DFT results

We ran ωB97X-D3(BJ) on gaseous NBr3⁺ (doublet, cation of: nitrogen tribromide) and found that its distance from central N to ligand Br is 1.803 angstrom and its Br-N-Br bond angle is 120 °.